First-principles data

| Formula | System | Method | Remark | Result |
|---|---|---|---|---|
| amorphous Ga-Zn oxide (Ga:Zn = 2:1) | Zn atom (with a share of the trapped electrons; neighbours O at 2.10, 2.12 and 2.14 Å; nearest metal Ga at 2.43 Å; 4.0 Å from the defect) at interstitial H (charge -1; as a hydroxyl; nearest metals Ga at 2.4 Å, Zn at 2.7 Å, Ga at 2.8 Å, Ga at 3.0 Å and Ga at 3.0 Å) | LAK ΔSCF on r²SCAN geometries | not checked against measurements; a learned potential made the glass; metals trap two of the electrons; without the cell's charged background, about 0.2 eV higher per unit of positive charge | ΔBE(Zn 2p) relative to the Zn mean in the defect-free film 0.16 eV |
| a-In–Ga–Zn–O with cation ratio In:Ga:Zn = 1:3:6 | Zn atom (with a share of the trapped electrons; neighbours O at 1.97, 2.03 and 2.12 Å; nearest metal Zn at 2.53 Å; 1.76 Å from the defect) at an O vacancy holding one H (charge -1; as H on metal; the missing O was bonded to 1 In, 1 Ga and 2 Zn; nearest metals Zn at 1.6 Å, Zn at 1.8 Å, Ga at 2.2 Å, In at 2.3 Å and Zn at 2.6 Å) | LAK ΔSCF on r²SCAN geometries | not checked against measurements; a learned potential made the glass; it may ionize in a larger cell; metals trap two of the electrons, and in HSE06 such forms are almost never as stable as charge +1; without the cell's charged background, about 0.2 eV higher per unit of positive charge | ΔBE(Zn 2p) relative to the Zn mean in the defect-free film -0.32 eV |
| amorphous InGaZnO4 of low density (5.24 g/cm³) | metal atom (of those within 4 Å) whose 1s level changes most at an O vacancy (charge +2) | r²SCAN ΔSCF | not checked against measurements; a learned potential made the glass; without the cell's charged background, about 0.2 eV higher per unit of positive charge; some sites aren't minima in HSE06; most sites include a lasting rearrangement of the glass | Zn 2p core-level shift (CLS) averaged over 21 Zn sites and referenced to the mean Zn binding energy in the defect-free film 0.60 eV; minimum Zn 2p core-level shift (CLS) across 21 Zn sites, referenced to the mean Zn binding energy in the defect-free film -0.73 eV; shift in Zn 2p core-electron binding energy (ΔCEBE) from the Zn average of the film without defects, maximum of 21 zinc sites 1.28 eV; Zn 2p core-level shift (CLS) averaged over the 12 sites with 3 O as bonded neighbours and referenced to the mean Zn binding energy in the defect-free film 0.80 eV |
| amorphous In-Zn oxide (In:Zn = 5:1) | Zn atom (neighbours O at 1.89, 2.02, 2.03 and 2.05 Å; nearest metal In at 2.77 Å; 1.33 Å from the defect) at an O vacancy (charge +2; the missing O was bonded to 3 In and 1 Zn; nearest metals Zn at 1.3 Å, In at 2.3 Å, In at 2.4 Å, In at 2.9 Å and Zn at 3.2 Å) | LAK ΔSCF on r²SCAN geometries | not checked against measurements; a learned potential made the glass; includes a lasting rearrangement of the glass; without the cell's charged background, about 0.2 eV higher per unit of positive charge | ΔBE(Zn 2p) relative to the Zn mean in the defect-free film 0.71 eV |
| a-In–Ga–Zn–O with cation ratio In:Ga:Zn = 5:1:6 | Zn atom (with a share of the trapped electrons; neighbours O at 1.98, 2.00 and 2.00 Å; nearest metal Zn at 2.58 Å; 1.64 Å from the defect) at an O vacancy (charge 0; the missing O was bonded to 4 Zn; nearest metals Zn at 1.6 Å, Zn at 1.6 Å, Zn at 1.7 Å, Zn at 2.1 Å and Ga at 3.5 Å) | HSE06 ΔSCF on r²SCAN geometries | not checked against measurements; a learned potential made the glass | ΔBE(Zn 2p) relative to the Zn mean in the defect-free film -0.03 eV |
| amorphous Ga-Zn oxide (Ga:Zn = 1:1) | Zn atom (neighbours O at 1.89, 2.02, 2.06 and 2.15 Å; nearest metal Ga at 2.80 Å; 2.44 Å from the defect) at interstitial H (charge +1; as a hydroxyl; nearest metals Zn at 2.4 Å, Zn at 2.5 Å, Zn at 2.5 Å, Ga at 3.0 Å and Zn at 3.0 Å) | r²SCAN ΔSCF | not checked against measurements; a learned potential made the glass; without the cell's charged background, about 0.2 eV higher per unit of positive charge | ΔBE(Zn 2p) relative to the Zn mean in the defect-free film 0.57 eV |
| amorphous In-Ga-Zn oxide (In:Ga:Zn = 4:1:1) | Zn atom (neighbours O at 2.00, 2.02, 2.08, 2.12 and 2.13 Å; nearest metal In at 3.02 Å), defect-free, quenched sample 7 | HSE06 ΔSCF on r²SCAN geometries | not checked against measurements; a learned potential made the glass | ΔBE(Zn 2p) relative to the Zn mean in the defect-free film -0.37 eV |
| amorphous In₃GaZn₂O₈ capped with amorphous HfO₂ | Zn atom (bonded to 4 O at 1.91 to 2.07 Å; 2.1 Å from the defect's centre; 5.4 Å into the amorphous In3GaZn2O8 from the interface) at an O vacancy (charge 0; 4.0 Å into the amorphous In3GaZn2O8 from the interface) in a stack | PBEsol ΔSCF on HSE06 geometries | atoms' shifts narrowly missed their lab check; one small model of the interface; includes a wider rearrangement of the stack; atoms move off their sites; the defect has rebonded away from its first site | core-level shift (CLS) of Zn 2p from its mean binding energy inside the pristine (defect-free) amorphous In₃GaZn₂O₈ 0.28 eV; initial-state part of ΔE_B(Zn 2p) w.r.t. the mean E_B of interior sites in amorphous In₃GaZn₂O₈ with the defect absent 0.42 eV; core-hole relaxation contribution to the Zn 2p chemical shift vs. the defect-free a-In₃GaZn₂O₈ interior average -0.14 eV |